First-principles data

Formula, Symmetry, Case, Method, Result
Nb2MoSe4Te2, P3m1, -0.5% uniaxial strain along [1-100], OFR2, density of states within about 0.2 eV of the Fermi level 0.793 states/eV per atom
trigonal Al6P3AsSb2, "P3m1, trigonal", -, r2SCAN, bulk modulus 73 GPa